Computed values

| Formula | Symmetry | System | Method | Remark | Result | measured |
|---|---|---|---|---|---|---|
| CsCl | P6₃/mmc | - | GW (G₀W₀@PBE) | - | computed Eg^dir 7.192 eV | CsCl (Pm-3m): band gap = 8.3 eV |
| GeSiO4 | I-4 | - | revTPSS | - | electron band mass 0.55 mₑ | - |
| TiFePdSi2 | I-4m2 | - | PET-OMat-S (machine-learned potential) | - | wavenumber of the lowest-lying optical phonon at the Brillouin zone centre (negative if imaginary) 117.4 1/cm | - |
| wurtzite GaN | - | +1.5% biaxial strain parallel to (0001) | PBE0@PBE | - | computed bandgap energy 3.37 eV | unstrained GaN (wurtzite, P63mc): band gap = 3.4 eV (at Γ) |
| La₂NP | R3̄m | +1% biaxial strain parallel to (0001) | PET-OMAD-S (machine-learned potential) | - | strain-induced change in total energy 1.704 meV atom⁻¹; average in-plane normal stress (+ tensile, − compressive) 1.253 GPa | - |
| TiSnS₄ | P3̄m1 | +1.6% biaxial strain parallel to (0001) | r²SCAN+rVV10 | - | strain-induced change in total energy 5.467 meV atom⁻¹; average in-plane normal stress (+ tensile, − compressive) 2.602 GPa | - |
| Lu2Ni12P7 | P-6 | - | DFT-PBEsol | - | mean atomic volume 11.8 Å³/atom | - |
| SrPbZr₂O₆ | Pmm2 | - | SevenNet-l3i5 (machine-learned potential) | without LO-TO splitting | maximum zone-center phonon frequency (no LO-TO splitting) 705 1/cm | - |